Calculated properties

With HSE06 hybrid DFT, we obtain for Mg4ZnCd3Al4 (P-43m) (remark: without LO-TO splitting) an ω_max(Γ) of 249 cm-1.